Computed values

thermal Mo₅Si₃ ALD on Si-terminated Mo₅Si₃(110) with Mo(N(CH₃)₂)4 as the molybdenum precursor and SiH₃CH₃ as the subsequent co-reactant, doses: 10 Pa for 2 s then 100 Pa for 10 s, with 5 s purges | a mean-field microkinetic model on rev-vdW-DF2 (worse than guessing on published processes) (remark: this model missed its lab check; growth from the precursor alone may be false; the model has no sink for the precursor's carbon, so any that stays limits growth; saturation is unsure, as dense layers rebuild the surface; no growth of Mo5Si3, with solid C favoured; that may be false, as this functional puts deposition too far uphill; the precursor alone deposits more if its residues can form a compound) | net areal density of Mo atoms added per cycle at 300 °C 0.00 atoms/nm² | net areal density of Si atoms added per cycle at 300 °C 0.00 atoms/nm² | net areal density of Mo atoms added per cycle at 400 °C 0.00 atoms/nm² | net areal density of Si atoms added per cycle at 400 °C 0.00 atoms/nm²